## reaction CuCl* + H* → Cu* + HCl* on Al-terminated θ-CuAl2(001) precovered with 19.2 H per nm², cell cross-section 1.46 nm^2
r2SCAN+rVV10//rev-vdW-DF2 results
remark: the same calculation in rev-vdW-DF2 missed its lab check on clean surfaces' barriers; the surface itself rearranges; the layer rearranges into a higher form than its reference, and a lower one may exist; the clean surface's value is doubtful
transition-state destabilisation relative to the clean surface, both energies referenced to the gas (positive = less stable): -0.01 eV

## nitrogen migration along a Σ5 [001](210) symmetric tilt grain boundary of bcc-W
RPBE results
remark: the same calculation in r2SCAN missed its lab check
Q ∥ [001] (incl. any defect formation): 0.92 eV
Q ∥ [12̄0] (incl. any defect formation): 1.84 eV
activation energy in the easiest direction minus the bulk value: 0.24 eV
activation enthalpy of s·δ·Dgb relative to volume diffusion, lowest-energy direction: -2.52 eV